Computed values

## La2B4O9 (P-1)
r2SCAN meta-GGA results
mean phonon frequency (La): 141 cm-1
mean phonon frequency (B): 843 cm-1
mean phonon frequency (O): 536 cm-1

## Ag$_2$Sc$_2$ZrS$_6$ (P$\bar{3}$1m)
r2SCAN meta-GGA results
mean phonon frequency (Ag): 57 cm-1
mean phonon frequency (Sc): 211 cm-1
mean phonon frequency (Zr): 151 cm-1
mean phonon frequency (S): 237 cm-1

## chalcopyrite Ga$_{0.5}$Al$_{0.5}$P
r2SCAN meta-GGA results
mean phonon frequency (Ga): 178 cm-1
mean phonon frequency (Al): 315 cm-1
mean phonon frequency (P): 313 cm-1

## TlIn$_3$S$_5$ (C2/m)
r2SCAN meta-GGA results
mean phonon frequency (Tl): 35 cm-1
mean phonon frequency (In): 115 cm-1
mean phonon frequency (S): 226 cm-1

## NdPd3S4 (neodymium palladium sulfide) (Pm-3n)
r2SCAN meta-GGA results
mean phonon frequency (Nd): 91 cm-1
mean phonon frequency (Pd): 130 cm-1
mean phonon frequency (S): 271 cm-1

## Rb$_3$W$_2$Cl$_9$ (P6$_3$/mmc)
r²SCAN+U+rVV10 results
mean phonon frequency (Rb): 61 cm-1
mean phonon frequency (W): 127 cm-1
mean phonon frequency (Cl): 176 cm-1

## Th(NO$_3$)$_2$(OH)$_2$·2H$_2$O (C2/c)
r²SCAN+rVV10 results
mean phonon frequency (Th): 117 cm-1
mean phonon frequency (N): 942 cm-1
mean phonon frequency (H): 1663 cm-1
mean phonon frequency (O): 451 cm-1

## AmAsO$_4$ (I4$_1$/a)
r2SCAN meta-GGA results
mean phonon frequency (Am): 104 cm-1
mean phonon frequency (As): 330 cm-1
mean phonon frequency (O): 454 cm-1

## Na$_3$TlO$_2$ (Pnma)
r2SCAN meta-GGA results
mean phonon frequency (Na): 194 cm-1
mean phonon frequency (Tl): 84 cm-1
mean phonon frequency (O): 307 cm-1

## TlMnF$_3$ (Pm$\bar{3}$m)
r²SCAN+U results
mean phonon frequency (Tl): 46 cm-1
mean phonon frequency (Mn): 204 cm-1
mean phonon frequency (F): 212 cm-1

## SrZn2WN4 (I-42m)
r2SCAN meta-GGA results
mean phonon frequency (Sr): 144 cm-1
mean phonon frequency (Zn): 161 cm-1
mean phonon frequency (W): 195 cm-1
mean phonon frequency (N): 509 cm-1

## BaRhIrO6 (P312)
r2SCAN meta-GGA results
mean phonon frequency: 350 cm-1
Debye temperature of the mean phonon frequency: 672 K
widest phonon gap: 58 cm-1
zero point energy: 65.1 meV/atom
isochoric specific heat at 298 K: 0.324 J/(g K)